Computed values

rev-vdW-DF2 predicts that ordered Hf<sub>0.5</sub>Zr<sub>0.5</sub>S<sub>2</sub> in C2/m, no. 12 (uniaxial strain ∥ [010]: -1.5%) has a calculated smallest direct gap of 0.796 eV.

N12-SX gives ordered InP<sub>0.5</sub>As<sub>0.5</sub> in R-3m, no. 166 a calculated smallest direct gap of 0.952 eV.